compound	space group	system	theory	remark	γ_surf [J m⁻²]
Mg2SeTe(11-20) surface	P3m1, no. 156	11.0 Å slab	HISS	doubtful: it includes the strain energy of another functional's geometry	0.4